DFT results

the aqueous cleavage of the Si-N bond of SiF3-NHSi(NH2)3 (a cluster model of silicon nitride) by H3PO4, 3 further explicit waters, etchant at 1 mol/L, an alternative to the lowest path found, associative path
functional: ωB97M-V/SMD//B3LYP-D4
remark: this method missed its lab check; ωB97M-V's Si-N barriers are far below those from measured etch rates
ΔG‡(25 °C, largest rise from reactants or any earlier minimum): 38.8 kJ/mol

Ge–O bond cleavage in Ge(OH)F2-OSiH3 (a cluster model of SiGe oxide) by HF in aqueous solution, 3 additional explicit water molecules, 1 M etchant, associative pathway, not the lowest path found
functional: r²SCAN-D4/SMD//B3LYP-D4
remark: this method missed its lab check
ΔG‡(25 °C, largest rise from reactants or any earlier minimum): 45.3 kJ/mol

aqueous cleavage of the Si-Ge bond of Si(OH)2-Ge on an edge of a ten-atom cage cut from silicon and capped with H, as on a (100) face, with Si elsewhere (a cluster model of SiGe) by F⁻, microsolvated by 3 extra waters, 1 mol/L etchant, associative route
functional: PBE0-D3(BJ)/SMD//B3LYP-D4
remark: this method missed its lab check; ωB97M-V's barriers for Ge and SiGe are far above those from measured etch rates
ΔG‡(25 °C, largest rise from reactants or any earlier minimum): 41.9 kJ/mol
log10 k (Eyring, per bond, k in s⁻¹, 25 °C, 1 M etchant): 5.5

aqueous Si–N bond breaking in SiF3–N(SiH3)2 (model cluster for silicon nitride) by H2O2 without breaking H2O2's O–O bond, microsolvated by 3 extra waters, 1 mol/L etchant, associative route
functional: r²SCAN-D4/SMD//B3LYP-D4
remark: this method missed its lab check; ωB97M-V's Si-N barriers are far below those from measured etch rates
ΔG‡(25 °C, largest rise from reactants or any earlier minimum): 50.9 kJ/mol
log10 k (Eyring, per bond, k in s⁻¹, 25 °C, 1 M etchant): 3.9

aqueous reaction of HF with MoO2(OH)-NHMoO2OH (a model cluster for the oxidised surface of molybdenum nitride) that breaks the Mo–N bond, plus 3 explicit H2O, etchant conc. 1 M, route beginning with attachment of the incoming group to the metal
functional: r²SCAN-D4/SMD//B3LYP-D4
remark: this method missed its lab check; the metal has fewer neighbors than in many solids, so may react far more easily than its film; the metal may hold too few waters; ωB97M-V's barriers on metals are below measured ones; forms with a further bridge, which can be much lower, were left out
ΔG‡(25 °C, largest rise from reactants or any earlier minimum): 10.7 kJ/mol
log10 k (Eyring, per bond, k in s⁻¹, 25 °C, 1 M etchant): 10.9

attack of HCl(aq) that breaks the Si–N bond of Si(NH2)2F-NHSiH3 (a cluster representing silicon nitride), with 3 extra waters treated explicitly, 1 mol L⁻¹ preassembled etchant, via an associative path other than the lowest path identified
functional: PBE0-D3(BJ)/SMD//B3LYP-D4
remark: this method missed its lab check; ωB97M-V's Si-N barriers are far below those from measured etch rates
ΔG‡(25 °C, largest rise from reactants or any earlier minimum): 75.8 kJ/mol

aqueous cleavage of the Ge-O bond of Ge(GeH3)3-OH (a cluster model of germanium) by water, +3 explicit H2O, pure H2O, associative
functional: LC-ωPBE-D3(BJ)/SMD//B3LYP-D4
remark: this method missed its lab check
ΔG‡(25 °C, largest rise from reactants or any earlier minimum): 108.3 kJ/mol
log10 of the pseudo-first-order Eyring rate constant per bond in s⁻¹ at 25 °C in pure water: -6.2

reaction of Si(NH2)(OH)2-NH2 (cluster model of silicon nitride) with HO2⁻ in water that cleaves the Si-N bond of the cluster while leaving the O-O bond of HO2⁻ intact, 3 additional explicit water molecules, 1 M etchant, associative pathway, not the lowest path found
functional: ωB97M-V/SMD//B3LYP-D4
remark: this method missed its lab check; ωB97M-V's Si-N barriers are far below those from measured etch rates
ΔG‡(25 °C, largest rise from reactants or any earlier minimum): 41.2 kJ/mol

the aqueous cleavage of the Si-Ge bond of SiH2(GeH3)-GeH3 (a cluster model of SiGe) by HF, 4 further explicit waters, etchant at 1 mol/L, associative path
functional: ωB97M-V/C-PCM//B3LYP-D4
remark: this method missed its lab check; a structure keeps a stray imaginary mode; ωB97M-V's barriers for Ge and SiGe are far above those from measured etch rates
ΔG‡(25 °C, largest rise from reactants or any earlier minimum): 109.5 kJ/mol
log10 k (Eyring, per bond, k in s⁻¹, 25 °C, 1 M etchant): -6.4

the aqueous cleavage of the Si-Ge bond of Si(GeH3)(OH)2-GeH3 (a cluster model of SiGe) by water, 6 further explicit waters, in pure water, associative path
functional: LC-ωPBE-D3(BJ)/SMD//B3LYP-D4
remark: this method missed its lab check; ωB97M-V's barriers for Ge and SiGe are far above those from measured etch rates
ΔG‡(25 °C, largest rise from reactants or any earlier minimum): 84.2 kJ/mol
log10 of the pseudo-first-order Eyring rate constant per bond in s⁻¹ at 25 °C in pure water: -2.0

oxidation of the Ge–Ge bond in the germanium cluster model Ge(OH)F2–GeH3 by peracetic acid in aqueous solution, 3 additional explicit water molecules, 1 M etchant, stepwise oxidation
functional: ωB97M-V/C-PCM//B3LYP-D4
remark: this method missed its lab check; B3LYP-D4 and ωB97M-V disagree, so the saddle may be misplaced; ωB97M-V's barriers for Ge and SiGe are far above those from measured etch rates
ΔG‡(25 °C, largest rise from reactants or any earlier minimum): 99.7 kJ/mol
log10 k (Eyring, per bond, k in s⁻¹, 25 °C, 1 M etchant): -4.7

aqueous cleavage of the Si-C bond of Si(OH)F2-CH2SiH3 (a cluster model of SiC or SiCO) by water (helped by NH3), microsolvated by 3 extra waters, 1 mol/L etchant, associative route
functional: ωB97M-V/C-PCM//B3LYP-D4
remark: this method missed its lab check
ΔG‡(25 °C, largest rise from reactants or any earlier minimum): 135.5 kJ/mol
log10 k (Eyring, per bond, k in s⁻¹, 25 °C, 1 M etchant): -10.9